| formula | symmetry | case | theory | remark | result | measured |
|---|---|---|---|---|---|---|
| Dy2VAu2 | P4/mbm | - | GGA-PBE | - | lattice parameter a 7.682 Å; c-axis lattice parameter 3.906 Å | - |
| LaYAl2O6 | R32 | -0.5% biaxial strain in the (0001) plane | GGA-PBE | - | lattice parameter a 5.336 Å; c-axis lattice parameter 13.03 Å; density 5.857 g/cm³; average nearest-neighbor distance 1.997 Å; d_min(O–first shell) 1.901 Å; d_max from O to its first coordination shell 1.925 Å | - |
| NiO | Fm-3m | +1.5% biaxial strain in the (001) plane, other dimensions held | LDA (VWN) | not the ground state | DOS near EF (about ±0.2 eV) 0.985 states/eV per atom; average electron speed at the Fermi level 4.030 10⁵ m/s; maximum local spin moment 0.000 μB | unstrained NiO (Fm-3m): ordered moment 2 μB (for Ni, bulk) |
| ScB₃N₄ | No. 44 | on the lattice of AlB3N4 | rVV10 | - | DOS near EF (about ±0.2 eV) 0.130 states/eV per atom | - |
| InGa₂PBi₂ | No. 119 | -3% biaxial strain in the (001) plane | DFT-LDA | doubtful: the average over energy may be far from the value at the Fermi level itself, and can even change the other way | DOS near EF (about ±0.2 eV) 0.190 states/eV per atom | - |
| ordered GeZr₀.₅Ti₀.₅O₃ | No. 107 | at 5 GPa | GGA-PBEsol | - | volume per atom 12.4 Å³ per atom | - |
| PtPd2NiSi4 | Pm | +1% biaxial strain in the (001) plane | DFT-LDA | - | d_max from Pd to its first coordination shell 2.849 Å; out-of-plane strain normal to (001) -1.056 % | - |
| Tl2ZnBr4 | P21 | - | DFT-LDA | - | volume per atom 29.5 Å³ per atom | - |